Relaxed structures from a DFT study of interstitial O near the interface of SiO2 on Si0.75Ge0.25(001) strained to Si

They can include metastable forms and reference structures, such as a clean host or a free molecule. Learned potentials proposed many of the starting structures, and made any amorphous part.

A periodic cell (Ge20H6O70Si113, charge -1, net moment 1 μB), relaxed in r2SCAN:
209
Lattice="10.8886 0 0 0 10.8886 0 0.5327 0.1803 30.2467" pbc="T T T"
O 8.439 2.544 0.098
O 2.774 8.174 0.142
Si 9.684 3.517 0.527
Si 1.646 7.057 0.634
Si 3.884 9.311 0.625
Si 1.353 1.226 0.731
Si 7.286 1.534 0.724
Si 4.428 4.151 0.651
Si 9.137 9.143 0.749
Si 7.381 7.509 0.793
O 9.115 4.984 0.903
Si 2.845 5.432 1.887
Si 2.853 0.015 2.008
Si 5.746 2.802 2.019
Si 0.084 8.217 1.967
Si 5.53 8.281 1.971
Si 8.24 5.749 2.071
Si 8.297 10.866 2.116
Si 0.111 2.572 2.154
Si 4.249 1.446 3.302
Si 1.504 4.092 3.31
Si 4.21 6.814 3.289
Si 7.027 4.188 3.392
Si 1.466 9.555 3.359
Si 6.844 9.597 3.435
Si 9.617 1.317 3.511
Si 9.695 6.913 3.46
Si 2.891 2.787 4.69
Ge 5.552 5.476 4.748
Si 2.868 8.192 4.674
Ge 5.508 0.073 4.805
Si 8.329 2.8 4.776
Ge 0.136 5.436 4.757
Si 8.283 8.266 4.761
Ge 0.123 10.852 4.839
Ge 1.539 1.424 6.145
Ge 1.541 6.85 6.144
Si 4.156 9.53 6.146
Ge 6.949 1.455 6.184
Si 4.198 4.103 6.152
Si 9.67 4.087 6.191
Ge 6.954 6.872 6.167
Si 9.613 9.533 6.222
Si 5.549 2.789 7.549
Si 2.879 5.461 7.543
Si 8.311 5.451 7.529
Si 5.539 8.223 7.533
Si 11.002 8.178 7.531
Si 2.848 10.894 7.533
Si 0.135 2.749 7.552
Si 8.296 10.927 7.564
Si 4.189 1.407 8.867
Si 9.644 1.41 8.921
Si 1.524 4.085 8.892
Si 6.956 4.106 8.9
Si 9.653 6.82 8.884
Si 4.204 6.857 8.91
Si 1.484 9.532 8.883
Si 6.923 9.559 8.896
Si 8.297 8.185 10.216
Si 2.887 2.756 10.266
Si 8.304 2.774 10.29
Ge 11.005 5.42 10.263
Ge 5.571 5.458 10.287
Si 2.85 8.222 10.27
Ge 5.523 10.929 10.266
Ge 10.991 10.875 10.287
Si 9.595 9.488 11.645
Ge 1.536 1.387 11.673
Ge 6.898 1.437 11.699
Si 4.221 4.081 11.692
Si 9.659 4.084 11.704
Ge 1.519 6.809 11.67
Ge 6.98 6.853 11.694
Si 4.163 9.586 11.68
Si 11.038 2.734 13.037
Si 10.935 8.118 12.997
Si 5.554 8.254 12.988
Si 8.225 10.836 12.978
Si 2.913 5.441 13.061
Si 8.337 5.447 13.089
Si 2.859 10.917 13.127
Si 5.533 2.796 13.155
Si 9.609 1.301 14.239
Si 1.421 9.443 14.303
Si 1.558 4.067 14.399
Si 4.27 6.9 14.36
Si 6.879 9.543 14.42
Si 6.98 4.146 14.492
Si 9.648 6.817 14.489
Si 4.182 1.434 14.552
Si 10.898 10.763 15.571
Si 8.377 2.662 15.689
Si 2.808 8.171 15.687
Ge 11.09 5.422 15.806
Ge 5.772 5.753 15.83
Si 8.276 8.238 15.791
Si 3.027 2.987 15.935
Ge 5.576 10.93 15.899
O 1.077 0.897 16.288
Si 10.078 3.628 16.972
Si 7.301 1.175 17.139
Si 4.212 4.616 17.07
Si 1.82 6.584 17.103
Si 3.956 9.619 17.09
Si 9.42 9.773 17.083
Si 0.813 2.018 17.427
O 2.321 2.636 17.441
Ge 6.944 7.197 17.484
O 3.032 5.619 17.645
O 8.371 10.92 17.649
H 3.028 10.537 17.81
O 5.021 3.996 18.346
H 9.651 3.987 18.337
O 6.814 2.03 18.446
O 1.117 7.234 18.423
O 9.999 8.987 18.411
Si 5.35 8.577 18.601
O 11.21 1.218 18.75
Si 6.328 3.429 19.096
Si 10.643 7.69 19.148
O 7.552 4.501 19.151
O 9.604 6.433 19.173
Si 8.018 6.056 19.362
O 5.938 9.876 19.449
O 4.791 7.543 19.764
Si 10.93 1.257 20.334
O 5.859 3.132 20.6
O 11.06 8.15 20.644
O 9.34 1.202 20.705
O 0.678 2.631 20.869
Si 5.647 10.433 20.945
O 4.654 0.814 21.019
O 7.77 6.372 20.955
O 0.708 10.8 20.963
O 3.27 2.999 21.223
Si 4.594 7.688 21.369
Si 4.728 2.373 21.456
O 1.601 4.993 21.612
Si 10.94 9.453 21.591
O 7.046 10.924 21.562
O 3.065 7.291 21.716
Si 8.605 0.268 21.819
Si 1.79 3.372 21.767
O 4.951 9.221 21.778
O 9.355 9.722 21.829
O 5.556 6.701 22.208
Si 7.056 6.135 22.395
Si 2.349 6.093 22.534
O 7.045 4.563 22.821
O 5.225 2.569 22.989
O 0.785 9.178 22.994
O 8.765 0.962 23.261
O 1.528 2.842 23.267
O 3.502 5.263 23.31
O 1.357 6.709 23.645
O 7.751 6.965 23.604
Si 6.255 3.528 23.799
H 2.033 3.207 24.004
Si 0.685 8.081 24.172
O 10.045 7.771 24.512
O 7.243 2.575 24.648
Si 8.114 1.21 24.712
Si 3.963 5.114 24.842
O 5.422 4.432 24.854
Si 8.607 7.236 24.953
O 7.192 10.815 25.128
O 2.851 4.096 25.451
O 1.409 8.651 25.479
O 4.016 6.559 25.55
O 9.35 1.427 25.728
O 8.763 5.845 25.781
O 7.957 8.388 25.899
O 5.433 8.818 25.885
Si 6.864 9.567 26.127
H 2.84 10.633 26.117
O 0.758 2.752 26.356
Si 4.542 7.661 26.619
Si 2.16 9.453 26.663
Si 10.173 2.248 26.849
Si 2.059 3.613 26.777
O 9.317 3.591 27.177
Si 8.967 5.177 27.246
O 3.265 8.412 27.273
O 3.068 2.682 27.625
O 5.265 4.174 27.642
O 1.697 4.974 27.563
O 6.855 10.197 27.623
O 5.419 6.852 27.72
O 1.088 9.934 27.775
O 5.32 1.468 27.986
O 10.173 5.957 28.015
O 10.397 1.197 28.064
O 7.588 5.353 28.054
Si 4.54 2.855 28.272
Si 6.008 5.464 28.319
Si 6.092 0.232 28.718
Si 0.653 5.426 28.718
Si 11.044 10.782 28.794
O 9.911 9.798 29.412
O 11.186 4.042 29.497
O 5.031 10.188 29.511
O 1.379 6.571 29.593
H 7.669 7.319 29.626
O 7.17 0.894 29.711
O 4.427 3.166 29.854
O 5.742 5.416 29.92
H 2.452 2.348 30.021
O 1.002 0.348 30.083

A periodic cell (Ge20H6O70Si113), relaxed in r2SCAN:
209
Lattice="10.8886 0 0 0 10.8886 0 0.5327 0.1803 30.2467" pbc="T T T"
O 8.43 2.536 0.105
O 2.767 8.163 0.15
Si 9.678 3.51 0.519
Si 4.418 4.143 0.635
Si 1.637 7.044 0.623
Si 3.878 9.302 0.614
Si 1.34 1.213 0.717
Si 7.275 1.523 0.714
Si 9.127 9.133 0.734
Si 7.37 7.498 0.777
O 9.112 4.973 0.91
Si 2.838 5.424 1.879
Si 5.736 2.794 2.008
Si 0.076 8.208 1.955
Si 5.524 8.272 1.963
Si 2.846 10.899 1.996
Si 0.11 2.567 2.144
Si 8.229 5.745 2.061
Si 8.29 10.857 2.107
Si 4.24 1.437 3.295
Si 1.493 4.089 3.306
Si 4.204 6.803 3.281
Si 1.458 9.549 3.346
Si 7.013 4.184 3.383
Si 6.834 9.592 3.427
Si 9.615 1.308 3.498
Si 9.685 6.907 3.452
Si 2.882 2.783 4.691
Ge 5.547 5.473 4.745
Si 2.862 8.189 4.67
Ge 5.505 0.072 4.799
Si 8.327 2.793 4.768
Ge 0.135 5.439 4.753
Si 8.275 8.261 4.764
Ge 0.121 10.848 4.83
Ge 1.53 1.416 6.138
Si 4.194 4.103 6.149
Ge 1.536 6.849 6.139
Si 4.154 9.531 6.139
Ge 6.944 1.451 6.173
Si 9.669 4.088 6.18
Ge 6.944 6.865 6.162
Si 9.613 9.535 6.216
Si 0.139 2.751 7.549
Si 5.554 2.789 7.547
Si 2.877 5.469 7.543
Si 8.31 5.455 7.527
Si 5.541 8.224 7.532
Si 11.006 8.181 7.532
Si 2.847 10.899 7.532
Si 8.296 0.047 7.563
Si 4.193 1.407 8.867
Si 9.649 1.409 8.925
Si 1.522 4.091 8.893
Si 6.953 4.112 8.903
Si 9.657 6.818 8.884
Si 4.207 6.857 8.913
Si 1.482 9.539 8.889
Si 6.92 9.565 8.895
Si 8.3 8.19 10.219
Si 2.891 2.763 10.27
Si 8.307 2.78 10.298
Ge 11.012 5.428 10.269
Ge 5.579 5.468 10.294
Si 2.854 8.226 10.278
Ge 5.529 10.937 10.27
Ge 11.001 10.887 10.297
Si 9.602 9.497 11.646
Ge 1.544 1.395 11.68
Ge 6.899 1.441 11.702
Si 4.226 4.092 11.694
Si 9.665 4.093 11.708
Ge 1.521 6.814 11.674
Ge 6.986 6.858 11.698
Si 4.172 9.592 11.684
Si 11.049 2.742 13.048
Si 10.943 8.126 13.006
Si 5.566 8.262 12.997
Si 8.23 10.848 12.985
Si 2.919 5.455 13.069
Si 8.345 5.459 13.099
Si 2.867 10.928 13.136
Si 5.545 2.806 13.162
Si 9.616 1.31 14.247
Si 1.428 9.451 14.311
Si 1.565 4.078 14.41
Si 4.28 6.908 14.369
Si 6.888 9.552 14.43
Si 6.987 4.158 14.503
Si 9.658 6.824 14.501
Si 4.194 1.442 14.562
Si 10.908 10.775 15.581
Si 8.386 2.673 15.698
Si 2.817 8.18 15.694
Ge 11.1 5.431 15.819
Ge 5.782 5.764 15.842
Si 8.285 8.246 15.802
Si 3.037 2.995 15.947
Ge 5.587 10.938 15.909
O 1.088 0.918 16.28
Si 10.088 3.635 16.984
Si 7.311 1.184 17.149
Si 4.222 4.624 17.082
Si 1.829 6.596 17.114
Si 3.965 9.629 17.096
Si 9.433 9.782 17.095
Si 0.822 2.022 17.438
O 2.329 2.643 17.447
Ge 6.955 7.205 17.496
O 3.041 5.629 17.647
O 8.381 10.929 17.65
H 3.033 10.552 17.802
H 9.657 3.998 18.345
O 6.82 2.039 18.449
O 5.032 4.005 18.352
O 1.125 7.247 18.428
O 10.009 8.994 18.417
Si 5.355 8.585 18.609
O 11.213 1.206 18.746
Si 6.337 3.436 19.108
O 7.562 4.507 19.15
O 9.613 6.44 19.174
Si 10.652 7.698 19.16
Si 8.031 6.058 19.374
O 5.942 9.886 19.448
O 4.792 7.549 19.761
Si 10.937 1.258 20.335
O 5.867 3.135 20.607
O 9.348 1.206 20.705
O 11.068 8.157 20.653
O 0.69 2.639 20.844
Si 5.652 10.439 20.949
O 4.657 0.819 21.018
O 7.78 6.373 20.962
O 0.717 10.804 20.968
O 3.277 3.008 21.216
Si 4.596 7.69 21.369
Si 4.73 2.377 21.46
O 1.604 5 21.602
Si 10.948 9.461 21.602
O 7.052 10.93 21.558
O 3.067 7.296 21.714
Si 8.611 0.274 21.821
Si 1.794 3.378 21.755
O 4.959 9.223 21.776
O 9.363 9.729 21.832
O 5.557 6.696 22.198
Si 7.056 6.133 22.4
Si 2.351 6.096 22.53
O 7.046 4.562 22.825
O 5.224 2.571 22.993
O 0.789 9.183 23.006
O 8.765 0.969 23.263
O 1.521 2.842 23.251
O 3.503 5.263 23.305
O 1.361 6.71 23.644
O 7.741 6.967 23.609
Si 6.255 3.529 23.804
H 2.03 3.195 23.99
Si 0.684 8.077 24.175
O 10.043 7.762 24.505
Si 8.108 1.208 24.711
O 7.24 2.574 24.655
Si 3.96 5.111 24.838
O 5.421 4.436 24.857
Si 8.605 7.233 24.952
O 7.185 10.81 25.122
O 2.849 4.087 25.443
O 1.396 8.638 25.493
O 4.003 6.552 25.555
O 9.339 1.415 25.736
O 8.757 5.841 25.781
O 7.96 8.386 25.901
O 5.432 8.807 25.878
Si 6.861 9.561 26.116
H 2.827 10.631 26.113
O 0.751 2.74 26.347
Si 4.537 7.657 26.615
Si 2.157 9.448 26.664
Si 10.167 2.241 26.846
Si 2.051 3.604 26.762
O 9.316 3.586 27.181
Si 8.96 5.17 27.242
O 3.267 8.415 27.276
O 3.056 2.676 27.621
O 5.257 4.166 27.642
O 1.685 4.965 27.551
O 6.848 10.19 27.617
O 5.413 6.847 27.72
O 1.093 9.928 27.788
O 5.31 1.461 27.986
O 10.161 5.953 28.021
O 10.396 1.196 28.07
O 7.581 5.343 28.056
Si 4.528 2.848 28.263
Si 6.001 5.458 28.311
Si 6.084 0.223 28.706
Si 0.645 5.417 28.705
Si 11.034 10.774 28.789
O 9.896 9.787 29.404
O 11.181 4.035 29.495
O 5.027 10.179 29.508
O 1.373 6.558 29.588
H 7.657 7.306 29.613
O 7.16 0.882 29.708
O 4.412 3.156 29.85
O 5.734 5.41 29.917
H 2.434 2.325 29.994
O 0.97 0.329 30.103

A periodic cell (Ge20H6O70Si113, charge -2), relaxed in r2SCAN:
209
Lattice="10.8886 0 0 0 10.8886 0 0.5327 0.1803 30.2467" pbc="T T T"
O 2.977 8.192 0.022
O 8.377 2.817 0.237
Si 1.969 6.933 0.306
Si 4.506 4.077 0.603
Si 4.006 9.344 0.636
Si 1.323 1.323 0.716
Si 7.319 1.65 0.762
Si 7.456 7.435 0.804
Si 9.063 9.214 0.796
Si 9.467 3.887 0.901
O 0.662 7.389 1.103
Si 2.949 5.391 1.795
Si 2.835 0.043 1.966
Si 8.313 5.59 2.041
Si 5.598 8.255 1.989
Si 8.271 0.055 2.142
Si 5.719 2.766 2.062
Si 0.069 2.648 2.172
Si 10.765 8.36 2.16
Si 4.208 1.433 3.32
Si 1.529 4.131 3.275
Si 4.212 6.821 3.263
Si 6.99 4.189 3.422
Si 1.46 9.61 3.379
Si 9.624 1.353 3.546
Si 9.595 6.881 3.525
Si 6.846 9.616 3.45
Si 2.874 2.809 4.685
Si 2.853 8.195 4.651
Ge 5.474 0.061 4.815
Si 8.302 2.81 4.796
Ge 0.131 5.437 4.755
Ge 5.514 5.482 4.764
Si 8.222 8.262 4.801
Ge 0.112 10.877 4.874
Ge 1.525 6.863 6.144
Ge 1.524 1.458 6.169
Ge 6.923 1.451 6.193
Si 4.171 4.105 6.168
Si 9.655 4.092 6.204
Ge 6.9 6.882 6.21
Si 4.125 9.518 6.157
Si 9.593 9.527 6.228
Si 8.29 5.452 7.536
Si 10.979 8.18 7.537
Si 2.826 10.896 7.536
Si 5.522 2.788 7.557
Si 10.989 2.758 7.575
Si 2.848 5.461 7.55
Si 5.488 8.224 7.566
Si 8.269 10.915 7.569
Si 4.165 1.405 8.876
Si 9.611 1.406 8.925
Si 1.497 4.089 8.906
Si 6.937 4.102 8.902
Si 9.626 6.826 8.891
Si 4.162 6.854 8.93
Si 1.462 9.534 8.886
Si 6.895 9.554 8.909
Si 8.266 8.179 10.224
Si 2.855 2.749 10.273
Si 8.275 2.769 10.291
Ge 5.538 5.444 10.29
Ge 10.973 5.42 10.273
Si 2.813 8.221 10.279
Ge 5.495 10.926 10.277
Ge 10.953 10.862 10.29
Ge 1.501 1.378 11.678
Ge 6.874 1.435 11.713
Si 4.19 4.067 11.701
Si 9.628 4.075 11.708
Ge 1.49 6.809 11.686
Ge 6.949 6.843 11.701
Si 9.562 9.476 11.658
Si 4.131 9.579 11.688
Si 11 2.724 13.04
Si 10.897 8.109 13.006
Si 5.516 8.242 12.991
Si 8.194 10.821 12.986
Si 2.882 5.425 13.065
Si 8.303 5.43 13.092
Si 2.824 10.903 13.13
Si 5.495 2.784 13.162
Si 9.575 1.289 14.247
Si 1.388 9.428 14.308
Si 1.527 4.051 14.4
Si 4.234 6.887 14.364
Si 6.845 9.527 14.423
Si 6.948 4.128 14.495
Si 9.612 6.804 14.491
Si 4.145 1.423 14.553
Si 10.861 10.744 15.572
Si 8.34 2.644 15.697
Si 2.771 8.154 15.694
Ge 11.055 5.406 15.805
Ge 5.736 5.733 15.829
Si 8.243 8.224 15.791
Si 2.994 2.973 15.933
Ge 5.537 10.913 15.9
O 1.046 0.871 16.298
Si 10.045 3.611 16.974
Si 7.262 1.154 17.143
Si 4.176 4.602 17.071
Si 1.782 6.566 17.107
Si 3.925 9.597 17.099
Si 9.385 9.758 17.086
Si 0.783 2.004 17.421
O 2.289 2.619 17.446
Ge 6.915 7.171 17.481
O 2.996 5.602 17.655
O 8.333 10.901 17.66
H 3.005 10.505 17.84
H 9.636 3.964 18.347
O 4.982 3.978 18.352
O 1.081 7.215 18.434
O 9.962 8.974 18.423
O 6.771 2.003 18.459
Si 5.326 8.547 18.596
O 11.184 1.209 18.754
Si 6.292 3.41 19.093
O 7.524 4.473 19.146
O 9.57 6.421 19.197
Si 10.609 7.677 19.156
Si 7.983 6.032 19.359
O 5.927 9.839 19.451
O 4.766 7.521 19.772
Si 10.912 1.243 20.333
O 5.827 3.129 20.607
O 9.325 1.181 20.714
O 11.033 8.142 20.654
O 0.658 2.614 20.88
Si 5.639 10.404 20.94
O 4.65 0.79 21.007
O 7.73 6.322 20.961
O 0.7 10.79 20.963
O 3.247 2.96 21.257
Si 4.574 7.67 21.373
Si 4.713 2.344 21.459
O 1.593 4.978 21.614
Si 10.943 9.446 21.602
O 7.04 10.884 21.565
O 3.046 7.274 21.73
Si 8.593 0.255 21.834
Si 1.766 3.356 21.778
O 4.934 9.202 21.784
O 9.366 9.722 21.88
O 5.524 6.68 22.222
Si 7.023 6.108 22.404
Si 2.332 6.077 22.544
O 6.995 4.548 22.871
O 5.221 2.513 22.992
O 0.826 9.175 22.991
O 8.726 0.98 23.264
O 1.479 2.852 23.284
O 3.467 5.243 23.343
O 7.734 6.96 23.588
O 1.338 6.693 23.651
Si 6.211 3.49 23.828
H 1.923 3.27 24.029
Si 0.693 8.081 24.17
O 10.037 7.8 24.454
Si 8.092 1.195 24.726
O 7.208 2.553 24.686
O 5.334 4.348 24.881
Si 3.918 5.11 24.881
Si 8.623 7.22 24.916
O 7.202 10.78 25.14
O 2.738 4.203 25.536
O 1.404 8.614 25.5
O 4.062 6.564 25.556
O 9.329 1.402 25.738
O 8.82 5.807 25.695
O 7.992 8.345 25.903
O 5.483 8.818 25.953
H 2.846 10.597 26.1
Si 6.927 9.542 26.167
O 0.857 2.483 26.261
Si 4.591 7.644 26.651
Si 2.175 9.425 26.674
Si 10.235 2.181 26.82
Si 2.091 3.394 26.785
O 9.514 3.608 27.133
Si 9.101 5.184 27.17
O 3.3 8.399 27.273
O 3.271 2.521 27.445
O 5.403 4.141 27.595
O 5.483 6.806 27.723
O 7.01 10.166 27.662
O 10.345 6.022 27.821
O 1.11 9.923 27.785
O 5.521 1.452 27.925
O 1.546 4.429 27.857
O 7.725 5.354 28.001
O 10.398 1.178 28.079
Si 4.681 2.804 28.193
Si 6.137 5.424 28.293
Si 6.28 0.262 28.735
Si 0.706 5.483 28.73
Si 11.066 10.768 28.817
O 1.825 6.577 29.146
O 9.948 9.786 29.448
H 7.697 7.351 29.618
O 5.216 10.274 29.575
O 7.355 1.006 29.672
O 4.481 3.125 29.764
O 5.884 5.323 29.89
H 2.382 2.463 29.981
O 10.933 4.713 29.965
O 1.041 0.383 30.07

A periodic cell (Ge20H6O70Si113, charge -1, net moment 1 μB), relaxed in r2SCAN:
209
Lattice="10.8886 0 0 0 10.8886 0 0.5327 0.1803 30.2467" pbc="T T T"
O 2.737 8.372 0.01
O 8.397 2.768 0.212
Si 1.487 7.351 0.312
Si 3.916 9.39 0.586
Si 1.31 1.343 0.712
Si 7.335 1.606 0.729
Si 4.532 4.028 0.689
Si 9.146 9.151 0.74
Si 9.468 3.885 0.816
O 2.085 5.922 0.781
Si 7.462 7.416 0.757
Si 5.555 8.228 1.9
Si 0.094 8.273 1.941
Si 2.85 0.09 1.967
Si 2.977 5.226 1.978
Si 8.324 5.566 1.986
Si 5.805 2.733 2.096
Si 8.312 10.88 2.078
Si 0.063 2.671 2.151
Si 4.262 1.414 3.333
Si 4.235 6.795 3.268
Si 1.502 9.582 3.326
Si 1.54 4.019 3.393
Si 7.045 4.181 3.43
Si 9.745 6.83 3.356
Si 6.861 9.562 3.372
Si 9.632 1.325 3.494
Si 2.886 8.188 4.641
Si 8.323 8.205 4.673
Si 2.922 2.728 4.753
Si 8.346 2.779 4.791
Ge 0.164 5.42 4.758
Ge 5.557 5.464 4.758
Ge 0.14 10.848 4.816
Ge 5.534 10.901 4.789
Ge 1.559 6.85 6.128
Ge 6.987 6.861 6.144
Si 4.171 9.498 6.141
Ge 1.546 1.38 6.174
Ge 6.955 1.421 6.171
Si 4.215 4.089 6.169
Si 9.692 4.071 6.194
Si 9.623 9.495 6.166
Si 5.566 2.761 7.549
Si 8.325 5.432 7.522
Si 2.885 5.451 7.539
Si 5.561 8.197 7.522
Si 11.009 8.166 7.512
Si 2.865 10.854 7.542
Si 8.311 10.888 7.535
Si 0.148 2.729 7.56
Si 4.198 1.384 8.867
Si 9.65 1.376 8.907
Si 1.534 4.072 8.893
Si 6.971 4.084 8.895
Si 4.219 6.836 8.902
Si 9.664 6.804 8.874
Si 1.491 9.503 8.884
Si 6.934 9.539 8.886
Si 8.303 8.164 10.21
Si 2.894 2.737 10.266
Si 8.313 2.745 10.282
Ge 5.578 5.431 10.28
Ge 11.011 5.404 10.261
Si 2.859 8.193 10.267
Ge 5.534 10.907 10.262
Ge 10.999 10.851 10.284
Si 9.599 9.467 11.642
Ge 1.537 1.368 11.67
Ge 6.904 1.416 11.699
Si 4.226 4.062 11.69
Si 9.662 4.062 11.697
Ge 1.524 6.788 11.673
Ge 6.983 6.83 11.688
Si 4.167 9.565 11.674
Si 11.038 2.713 13.036
Si 10.935 8.097 12.999
Si 5.553 8.23 12.984
Si 8.231 10.814 12.979
Si 2.914 5.418 13.062
Si 8.337 5.423 13.085
Si 2.86 10.896 13.122
Si 5.538 2.777 13.152
Si 9.61 1.282 14.244
Si 1.417 9.426 14.304
Si 1.554 4.046 14.399
Si 4.265 6.88 14.36
Si 6.879 9.52 14.415
Si 4.182 1.417 14.544
Si 6.98 4.126 14.493
Si 9.643 6.793 14.49
Si 10.891 10.739 15.579
Si 8.375 2.641 15.695
Si 2.799 8.151 15.688
Ge 11.086 5.399 15.808
Ge 5.763 5.729 15.829
Si 8.262 8.209 15.795
Si 3.022 2.964 15.931
Ge 5.578 10.913 15.887
O 1.066 0.862 16.318
Si 10.076 3.604 16.979
Si 7.295 1.153 17.141
Si 4.201 4.594 17.069
Si 1.809 6.565 17.11
Si 3.95 9.614 17.072
Si 9.409 9.745 17.084
Si 0.814 1.996 17.446
O 2.321 2.613 17.439
Ge 6.92 7.175 17.489
O 3.022 5.597 17.644
O 8.364 10.896 17.65
H 3.025 10.535 17.791
O 5.005 3.97 18.346
H 9.647 3.969 18.342
O 6.795 2 18.449
O 1.1 7.206 18.433
O 9.988 8.963 18.415
Si 5.318 8.564 18.591
O 0.342 1.219 18.789
Si 6.309 3.4 19.098
O 7.536 4.469 19.146
O 9.581 6.408 19.173
Si 10.623 7.663 19.155
Si 7.996 6.027 19.357
O 5.921 9.845 19.456
O 4.693 7.546 19.733
Si 10.921 1.224 20.367
O 5.836 3.108 20.604
O 9.323 1.158 20.7
O 11.026 8.118 20.658
O 7.737 6.34 20.948
O 4.639 0.787 21.026
O 0.657 2.58 20.956
Si 5.624 10.399 20.952
O 0.689 10.756 20.986
O 3.252 2.966 21.26
Si 4.523 7.666 21.341
Si 4.715 2.344 21.471
Si 10.912 9.415 21.614
O 7.023 10.885 21.576
O 1.58 4.95 21.671
O 3.005 7.264 21.728
Si 8.583 0.242 21.827
Si 1.78 3.332 21.831
O 4.912 9.186 21.773
O 9.33 9.695 21.857
O 5.48 6.642 22.133
Si 6.987 6.126 22.372
Si 2.325 6.066 22.576
O 6.988 4.574 22.857
O 5.223 2.535 23
O 0.746 9.133 23.023
O 8.747 0.97 23.253
O 1.547 2.813 23.342
O 3.48 5.256 23.369
O 7.626 7.03 23.556
O 1.342 6.679 23.695
Si 6.218 3.516 23.827
H 1.993 3.239 24.081
Si 0.618 8.031 24.196
O 9.974 7.666 24.453
Si 8.114 1.223 24.71
O 7.238 2.583 24.661
O 5.354 4.367 24.901
Si 3.94 5.139 24.907
Si 8.51 7.217 24.899
O 7.202 10.823 25.13
O 1.262 8.596 25.546
O 2.766 4.247 25.588
O 4.091 6.603 25.561
O 9.362 1.448 25.715
O 8.561 5.784 25.669
O 7.949 8.386 25.883
O 5.442 8.871 25.98
H 2.776 10.58 25.966
Si 6.894 9.592 26.152
O 0.731 2.804 26.426
Si 2.101 9.458 26.629
Si 4.538 7.701 26.669
Si 10.136 2.28 26.862
Si 2.018 3.663 26.9
Si 8.873 5.189 27.147
O 9.257 3.611 27.171
O 3.221 8.44 27.251
O 6.96 10.247 27.638
O 3.069 2.693 27.651
O 5.219 4.217 27.666
O 10.113 6.058 27.736
O 1.097 10.049 27.75
O 1.618 4.918 27.829
O 5.358 6.888 27.817
O 5.366 1.496 27.903
O 7.549 5.391 28.04
O 10.335 1.248 28.097
Si 4.558 2.853 28.266
Si 5.977 5.486 28.363
Si 6.18 0.319 28.692
Si 11.385 5.719 28.686
Si 11.034 10.838 28.794
O 1.143 7.104 29.227
O 9.937 9.812 29.407
O 5.142 10.288 29.525
O 7.248 1.061 29.642
H 7.745 7.318 29.569
O 10.858 4.714 29.83
O 4.517 3.067 29.868
H 2.378 2.49 29.998
O 5.771 5.361 29.968
O 1 0.423 30.072
